Computed values

Within rev-vdW-DF2, star-C4 adsorbed on Al/Sc-terminated Al3Sc(111) (star-C4: three bare carbon atoms around a fourth) is found to have a Bader net charge Q_ads of -4.63 e, a ΔΦ_ads at an area of 1.16 nm² per adsorbate of 0.35 eV and an upper end of the adsorbate's harmonic vibrational spectrum of 1131 cm⁻¹.
Ta(NtBu)(NEt2)3 adsorbed on Ru(0001), with a full layer of H in fcc hollows (coverage 0.63 per nm², intact) was studied in r2SCAN+rVV10 (remark: at best metastable, as a reacted form is lower in r2SCAN+rVV10), where its sum of the net atomic Bader charges over the adsorbate equals 0.08 e and its work function change upon adsorption equals -0.62 eV.
The reaction RuEt(CO)2* + H2 → RuH(CO)2* + C2H6 (with further changes of bonds) on Si(100)-(2×1), with one H on each dimer atom, carrying the product of Si-H* + RuCpEt(CO)2 → Si-RuEt(CO)2* + CpH (1.18 nm² cell, gas at 10 Pa) was studied in transition-state theory on r2SCAN+rVV10 (remark: not checked against measurements; a lower path may exist; includes a rearrangement of the surface), where its activation energy of the reaction from the adsorbed state, from the local Arrhenius slope at 250 °C equals 0.75 eV, its log10 of the frequency factor for reaction of the adsorbed molecule in s⁻¹ at 250 °C equals 13.0 and its log10 of the forward rate constant from the adsorbed state (s⁻¹) at 250 °C equals 5.8.
One Kr atom in non-crystalline silicon oxycarbide containing 9 atom % C but no H (simulation cell Si42C10O64) was studied in transition-state theory on rev-vdW-DF2 on r2SCAN+rVV10 geometries (remark: not checked against measurements; the glass is a bond-switching model; may hold only below about 10^4 Pa; uncertain by an order of magnitude or more; a real film may be far more permeable), where its base-10 logarithm of the dilute-gas permeability P in mol/(m s Pa) at 25 °C, median across 5 cells equals -40.0.
A surface Si atom (bonded to 4 Ni and Si, and to Ta of the adsorbate; level with the adsorbate-free surface's top heavy atom) beside reacted TaCl5 (split into Cl3Ta (on Ni and Si) and 2 × Cl (on Si)) on bare NiSi (010) substrate (Pnma axes, b < a, c) (surface concentration Γ = 0.89 nm⁻²) was studied in r2SCAN+rVV10 (remark: the thin slab distorts; the surface is metastable, as it has a lower form; other products may be lower), where its shortest Si–Ni bond length equals 2.35 angstrom, its longest Si-Ni bond distance equals 2.51 angstrom, its length of the Si–Si bond equals 2.54 angstrom and its Si–Ta bond length to the adsorbate equals 2.46 angstrom.
W (wolfram) (space group Im-3m) (equitriaxial tensile stress state) was studied in r2SCAN (remark: past the first instability in r2SCAN), where its shortest W–W bond length at peak stress among bonds present in the unstrained crystal equals 3.18 angstrom and its d_max(W–W) at peak stress over the neighbour pairs of the undeformed lattice equals 3.67 angstrom.
An H atom (neighbours In at 1.85 Å (which has 4 O), Zn at 1.91 Å (4 O); nearest O at 2.56 and 2.57 Å) at interstitial H (charge -1; as H on metal; nearest metals In at 1.9 Å, Zn at 1.9 Å, Zn at 3.0 Å, In at 3.1 Å and In at 3.3 Å) in a-In–Ga–Zn–O with cation ratio In:Ga:Zn = 5:1:6 was studied in LAK on r2SCAN geometries (remark: such values missed their lab check, which had only other elements; a learned potential made the glass; usually not the lowest form at this charge), where its ²H quadrupolar coupling constant (C_Q) equals 0.049 MHz and its asymmetry parameter of the nuclear quadrupole interaction equals 0.25.
Within r2SCAN+rVV10, rock-salt GaN co-doped with 33.3 at.% Zn and 16.7 at.% Nb (cation basis) (fully relaxed, single Ga24Zn16Nb8N48 SQS) (remark: the same calculation in HSE06 missed its lab check) is found to have a computed bandgap energy (counting any defect levels) of 1.34 eV.
Within rev-vdW-DF2, CH2NCH2_ads → CH2NCH_ads + H_ads on silicon-terminated tetragonal MoSi2(112) (remark: not checked against measurements) is found to have a reaction energy for separately adsorbed reactants and products of 0.30 eV.
Within ωB97X-D3(BJ), the gas-phase oxidative addition Ru(CH3)Cp(CO) + HCl → RuH(CH3)CpCl(CO) is found to have a Hirshfeld charge q_Ru in reactant 1 of 0.32 e, a d(Cl–H) of the reacting bond in the second reactant of 1.28 angstrom, a Mayer bond order (MBO) of the reactive Cl–H bond in the second reactant of 0.99 and a Hirshfeld atomic charge q(Cl) in the second reactant of -0.13 e.
Within LAK on r2SCAN geometries, an O atom (bonded to 2 In and 1 Ga at 1.80 to 2.20 Å) in InGaZnO4 in a low-density amorphous state at 5.24 g/cm³ (quenched sample no. 7, free of defects) (remark: such values missed their lab check; a learned potential made the glass) is found to have a ¹⁷O quadrupolar coupling constant C_Q of 4.29 MHz.
ZnPt5As (space group P4/mmm) (r²SCAN geometry) was studied in r2SCAN + Boltzmann transport with a constant relaxation time (remark: this method missed its lab check on Hall coefficients for a constant mean free path), where its ordinary Hall coefficient for B ∥ a and ωcτ ≪ 1 at 295 K (RH < 0 for electrons) equals 3.87 ×10⁻¹⁰ m³/C, its RH (ordinary, B → 0, B ∥ c, T = 295 K, negative if electron-like) equals 2.82 ×10⁻¹⁰ m³/C and its orientation-averaged normal Hall coefficient at 295 K (low field, negative for n-type conduction) equals 3.52 ×10⁻¹⁰ m³/C.